Computed values

low-cristobalite SiO2 (101) facet terminated by single silanols at 4.9/nm², N atom (in C8H19MoN2O; bonded to C and Mo) of the adsorbed product of the step O-Mo(NtBu)2(NMe2)* + H2O → O-Mo(NtBu)2(OH)* + HNMe2 (earlier: Mo(NtBu)2(NMe2)2 binds at O-H and loses NMe2 as HNMe2), coverage 0.61 per nm² by r2SCAN ΔSCF on r2SCAN+rVV10 geometries (remark: not checked against measurements; the product may have lower forms) → core-level N 1s binding-energy shift (relative to N bonded to C and Mo in gaseous Mo(NtBu)2(NMe2)2) 1.41 eV, initial-state part of the N 1s shift (relative to N bonded to C and Mo in gaseous Mo(NtBu)2(NMe2)2) 1.72 eV, final-state (screening) part of the N 1s shift (relative to N bonded to C and Mo in gaseous Mo(NtBu)2(NMe2)2) -0.31 eV
hydroxylated m-HfO2(-111) slab with 2.3 singly coordinated and 2.3 bridge-bonded OH groups per nm² of surface, N atom (in C4H12NSi; bonded to 2 C and Si, and to Hf of the surface) of the adsorbed product of the step O-H* + SiMe2(NMe2)2 → O-SiMe2(NMe2)* + HNMe2, coverage 0.76 per nm² by r2SCAN ΔSCF on r2SCAN+rVV10 geometries (remark: not checked against measurements; the product may have lower forms) → N 1s core-level shift with respect to N bound to 2 C and Si in gaseous bis(dimethylamino)dimethylsilane 0.34 eV, initial-state N 1s binding-energy shift vs. N bound to 2 C and Si in gas-phase bis(dimethylamino)dimethylsilane 1.70 eV, final-state screening contribution to the N 1s core-level shift vs N bound to 2 C and one Si in gaseous bis(dimethylamino)dimethylsilane -1.36 eV
O-precovered Ru(0001) (0.25 ML, hcp sites, 2×2), N atom (bonded to 2 C and Hf; one of 2 alike) of intact adsorbed Hf(NMe2)4, coverage 0.99 per nm² by PBEsol ΔSCF on r2SCAN+rVV10 geometries (remark: not checked against measurements) → N 1s core-level shift relative to N bonded to 2 C and Hf in gas-phase Hf(NMe2)4 (adsorbate-free surface's work function added) -0.07 eV
OH/H-terminated Si(100)-(2×1) (one of each per dimer, all OH on the same side of the dimer row), N atom (in C9H24HfN3; bonded to 2 C and Hf; one of 3 alike) of the adsorbed product of the step O-H* + Hf(NEtMe)4 → O-Hf(NEtMe)3* + HNEtMe, coverage 0.85 per nm² by r2SCAN ΔSCF on r2SCAN+rVV10 geometries (remark: not checked against measurements; the product may have lower forms) → N 1s core-level shift relative to N bonded to 2 C and one Hf in gas-phase Hf(NEtMe)4 -0.31 eV, initial-state component of the N 1s XPS chemical shift relative to nitrogen bonded to 2 C and Hf in gaseous tetrakis(ethylmethylamido)hafnium 0.68 eV, final-state contribution to the N 1s core-level shift relative to N bonded to 2 C and Hf in gas-phase Hf(NEtMe)4 -0.99 eV